First-principles data

According to r2SCAN+rVV10, SnS(100) [Pnma] grown on SnO2(110) [P42/mnm] (remark: this method missed its lab check) has a conduction band offset ΔE_c (positive if lower in SnO2) of 1.14 eV.

According to r2SCAN+rVV10 with dielectric-dependent hybrid r2SCAN band edges, I-42d CuGaTe2(110) on F-43m InP(110) (remark: this method missed its lab check) has a conduction band offset ΔE_c (positive if lower in InP) of 0.39 eV.

At the r2SCAN+rVV10 with dielectric-dependent hybrid r2SCAN band edges level, F-43m BeTe(110) on F-43m InP(110) (remark: this method missed its lab check) shows a conduction band offset ΔE_c (positive if lower in InP) of 1.15 eV.

At the r2SCAN+rVV10 level, CuAlTe2(110) [I-42d] grown on InAs(110) [F-43m] (remark: this method missed its lab check) shows a conduction band offset ΔE_c (positive if lower in InAs) of 1.83 eV.

According to r2SCAN+rVV10, MgO(100) [Fm-3m] grown on InN(11-20) [P63mc] (remark: this method missed its lab check) has a conduction band offset ΔE_c (positive if lower in InN) of 5.20 eV. In experiments on the interface of MgO with InN, the conduction band offset is 5.54 eV (in size, MgO(111) on InN, photoemission).

According to r2SCAN+rVV10, CuAlTe2(110) [I-42d] grown on InP(110) [F-43m] (remark: this method missed its lab check) has a conduction band offset ΔE_c (positive if lower in InP) of 1.20 eV.

At the r2SCAN+rVV10 with HSE06 band edges level, PtAs2(110) [Pa-3] grown on LiAlGe(110) [F-43m] shows a conduction band offset ΔE_c (positive if lower in LiAlGe) of 0.08 eV.

At the r2SCAN+rVV10 with dielectric-dependent hybrid r2SCAN band edges level, CuInTe2(110) [I-42d] grown on AlSb(110) [F-43m] (remark: this method missed its lab check) shows a conduction band offset ΔE_c (positive if lower in AlSb) of -0.74 eV.

At the r2SCAN+rVV10 with dielectric-dependent hybrid r2SCAN band edges level, CuInS2(110) [I-42d] grown on BeTe(110) [F-43m] (remark: this method missed its lab check) shows a conduction band offset ΔE_c (positive if lower in BeTe) of -1.75 eV.

According to hybrid DFT (HSE06), ZnSe(110) [F-43m] grown on CuInS2(110) [I-42d] (remark: this method missed its lab check) has a conduction band offset ΔE_c (positive if lower in CuInS2) of 0.74 eV.

According to hybrid DFT (HSE06), F-43m AlAs(110) on F-43m AlP(110) (remark: this method missed its lab check) has a conduction band offset ΔE_c (positive if lower in AlP) of 0.41 eV.

According to r2SCAN+rVV10 with HSE06 band edges, CuInS2(110) [I-42d] grown on Si(110) [Fd-3m] (remark: this method missed its lab check) has a conduction band offset ΔE_c (positive if lower in Si) of -0.46 eV.

According to r2SCAN+rVV10 with dielectric-dependent hybrid r2SCAN band edges, AlP(110) [F-43m] grown on CuInS2(110) [I-42d] (remark: this method missed its lab check) has a conduction band offset ΔE_c (positive if lower in CuInS2) of 0.76 eV.

According to hybrid DFT (HSE06), ZnSe(110) [F-43m] grown on GaAs(110) [F-43m] (remark: this method missed its lab check) has a conduction band offset ΔE_c (positive if lower in GaAs) of 0.00 eV. When the interface of GaAs with ZnSe is measured, the conduction band offset is 0.05 eV (ZnSe's edge is the higher, (100) face, crystalline ZnSe on GaAs(100), photoemission).

At the r2SCAN+rVV10 with HSE06 band edges level, AlSb(110) [F-43m] grown on CdSe(110) [F-43m] (remark: this method missed its lab check) shows a conduction band offset ΔE_c (positive if lower in CdSe) of 1.33 eV.

At the r2SCAN+rVV10 with dielectric-dependent hybrid r2SCAN band edges level, GaSb(110) [F-43m] grown on InP(110) [F-43m] (remark: this method missed its lab check) shows a conduction band offset ΔE_c (positive if lower in InP) of 0.15 eV.

At the r2SCAN+rVV10 level, GaP(110) [F-43m] grown on CuGaSe2(110) [I-42d] (remark: this method missed its lab check) shows a conduction band offset ΔE_c (positive if lower in CuGaSe2) of 0.70 eV.

According to hybrid DFT (HSE06), I-42d CuAlTe2(110) on F-43m AlSb(110) (remark: this method missed its lab check) has a conduction band offset ΔE_c (positive if lower in AlSb) of 0.28 eV.

According to r2SCAN+rVV10 with dielectric-dependent hybrid r2SCAN band edges, ZnTe(110) [F-43m] grown on CuInSe2(110) [I-42d] (remark: this method missed its lab check) has a conduction band offset ΔE_c (positive if lower in CuInSe2) of 1.45 eV.

At the r2SCAN+rVV10 level, CuInTe2(110) [I-42d] grown on GaSb(110) [F-43m] (remark: this method missed its lab check) shows a conduction band offset ΔE_c (positive if lower in GaSb) of -0.15 eV.

At the r2SCAN+rVV10 with HSE06 band edges level, CuInS2(110) [I-42d] grown on GaAs(110) [F-43m] (remark: this method missed its lab check) shows a conduction band offset ΔE_c (positive if lower in GaAs) of -0.66 eV.

According to r2SCAN+rVV10 with HSE06 band edges, InAs(100) [F-43m] grown on PtAs2(100) [Pa-3] has a conduction band offset ΔE_c (positive if lower in PtAs2) of -0.50 eV.

At the r2SCAN+rVV10 level, C(110) [Fd-3m] grown on BN(110) [F-43m] (remark: this method missed its lab check) shows a conduction band offset ΔE_c (positive if lower in BN) of 0.95 eV.

At the r2SCAN+rVV10 with HSE06 band edges level, I-42d CuInS2(110) on I-42d CuGaSe2(110) (remark: this method missed its lab check) shows a conduction band offset ΔE_c (positive if lower in CuGaSe2) of -0.43 eV.

At the r2SCAN+rVV10 level, F-43m GaAs(110) on F-43m BeTe(110) (remark: this method missed its lab check) shows a conduction band offset ΔE_c (positive if lower in BeTe) of -0.92 eV.

According to r2SCAN+rVV10 with HSE06 band edges, CuGaS2(110) [I-42d] grown on GaP(110) [F-43m] (remark: this method missed its lab check) has a conduction band offset ΔE_c (positive if lower in GaP) of -0.21 eV.

According to hybrid DFT (HSE06), CdS(100) [F-43m] grown on GaAs(100) [F-43m], lattice match 2 (remark: this method missed its lab check) has a conduction band offset ΔE_c (positive if lower in GaAs) of -0.40 eV.

At the r2SCAN+rVV10 level, ZnS(110) [F-43m] grown on AlP(110) [F-43m] (remark: this method missed its lab check) shows a conduction band offset ΔE_c (positive if lower in AlP) of 0.32 eV.

According to r2SCAN+rVV10 with HSE06 band edges, Fd-3m Ge(110) on F-43m ZnSe(110) (remark: this method missed its lab check) has a conduction band offset ΔE_c (positive if lower in ZnSe) of -0.12 eV. In the lab, the interface of Ge with ZnSe shows a conduction band offset of 0.51 eV (in size, average value, amorphous and crystalline Ge, photoemission).

According to hybrid DFT (HSE06), CuGaSe2(110) [I-42d] grown on Ge(110) [Fd-3m] (remark: this method missed its lab check) has a conduction band offset ΔE_c (positive if lower in Ge) of -0.18 eV.

According to r2SCAN+rVV10, CuInSe2(110) [I-42d] grown on CuAlTe2(110) [I-42d] (remark: this method missed its lab check) has a conduction band offset ΔE_c (positive if lower in CuAlTe2) of -1.70 eV.

According to r2SCAN+rVV10 with HSE06 band edges, F-43m GaSb(100) on F-43m AlSb(100), fit 2 (remark: this method missed its lab check) has a conduction band offset ΔE_c (positive if lower in AlSb) of -0.42 eV. Experimentally, the interface of GaSb with AlSb has a conduction band offset of 0.51 eV (in size, (100) face, AlSb on GaSb(100), photoemission).